First-principles data

r²SCAN gives a magnesium–silicon defect pair (Mg_In–Si_In) in zinc-blende indium monophosphide an energy of the lowest-lying structure found with net charge 0 and pair distance 5.91 Å, referenced to the closest pair of 0.11 eV.
r²SCAN predicts that a fluorine–scandium defect pair (F_O–Sc_Zr) in monoclinic zirconium(IV) oxide in P2₁/c has an energy of the lowest-lying structure found with net charge 0 and pair distance 3.61 Å, referenced to the closest pair of 0.29 eV, an energy of the lowest-lying structure found with net charge 0 and pair distance 3.75 Å, referenced to the closest pair of 0.32 eV, an energy of the lowest-lying structure found with net charge 0 and pair distance 3.96 Å, referenced to the closest pair of 0.30 eV, an energy of the lowest-lying structure found with net charge 0 and pair distance 4.31 Å, referenced to the closest pair of 0.30 eV, an energy of the lowest-lying structure found with net charge 0 and pair distance 4.57 Å, referenced to the closest pair of 0.30 eV and an energy of the lowest-lying structure found with net charge 0 and pair distance 4.81 Å, referenced to the closest pair of 0.31 eV.